Crystal	Space group	Method	Remark	Result
EuSiF6	P-31c	r2SCAN	the magnetic order is undecided	maximum local moment m_max 6.79 μ_B; magnetisation μ0M 0.75 T; lowest energy among non-FM spin configurations, referenced to FM 0.0 meV per magnetic atom
MnTcO3	R3	r2SCAN+U	-	maximum local moment m_max 4.19 μ_B; magnetisation μ0M 0.00 T; lowest energy among non-FM spin configurations, referenced to FM -147.2 meV per magnetic atom
ScCo4Pd	F-43m	r2SCAN	-	maximum local moment m_max 1.91 μ_B; magnetisation μ0M 1.00 T; unsigned degree of spin polarisation at EF 75 %; lowest energy among non-FM spin configurations, referenced to FM 133 meV per magnetic atom
U4Ga7Al6	Im-3m	PBE	-	maximum local moment m_max 2.17 μ_B; magnetisation μ0M 0.00 T; unsigned degree of spin polarisation at EF 0.0 %; lowest energy among non-FM spin configurations, referenced to FM -112.8 meV per magnetic atom
AgAuF5	P2/c	r2SCAN	-	maximum local moment m_max 0.41 μ_B; magnetisation μ0M 0.00 T; lowest energy among non-FM spin configurations, referenced to FM -54 meV per magnetic atom
CdMnOF2	Cc	r2SCAN+U	-	maximum local moment m_max 4.10 μ_B; magnetisation μ0M 0.00 T; lowest energy among non-FM spin configurations, referenced to FM -33.1 meV per magnetic atom
NaFe2O3F	Cm	r2SCAN	-	maximum local moment m_max 3.75 μ_B; magnetisation μ0M 0.00 T; lowest energy among non-FM spin configurations, referenced to FM -212 meV per magnetic atom
TiAl	Pmma	r2SCAN	-	maximum local moment m_max 0.52 μ_B; unsigned degree of spin polarisation at EF 0.0 %